Task: estimate the PBE0-D3(BJ) result for gaseous IrH(PF3)4.
Answer: shortest Ir–P(ligand) distance from the central Ir 2.205 Å, length of the longest bond between the Ir center and a ligand P atom 2.228 Å, center-to-ligand Ir-H distance 1.626 Å, partial charge on the central Ir from intrinsic atomic orbitals 0.02 e and partial atomic charge of the central Ir by Bader partitioning -0.26 e